{"formula": "nickel trialuminide", "sg": "#62", "case": "Fe3C-type structure (c < a < b), (010)[100] shear, other stress components relaxed", "xc": "PBEsol", "remark": "the same calculation in r2SCAN missed its lab check", "ideal shear strength (first peak of the true stress) [GPa]": 10.8}
{"formula": "PtAl2", "sg": "Fm-3m", "case": "fluorite-type structure, in shear on (110) along [1-10], other stresses relaxed", "xc": "PBEsol", "remark": "the same calculation in r2SCAN missed its lab check; in r2SCAN an instability sets in before the peak; the crystal gives way abruptly", "ideal shear strength (first peak of the true stress) [GPa]": 19.1}
{"formula": "titanium disilicide", "sg": "#63", "case": "C49 structure with a < c < b, shear stress on (010) along [001] only, all other components zero", "xc": "r2SCAN", "remark": "this method missed its lab check", "ideal shear strength (first peak of the true stress) [GPa]": 16.4, "ratio of the ideal strength to the shear modulus": 0.127}
{"formula": "scandium trialuminide", "sg": "#221", "case": "L1_2, 8 GPa constant pressure, shear in the [112̄] direction on the (111) plane, other stress components relaxed, stress and strain referenced to the state under pressure", "xc": "RPBE", "remark": "not checked against measurements", "ideal shear strength (first peak of the true stress) [GPa]": 7.80, "engineering shear strain at the peak stress [%]": 19.6}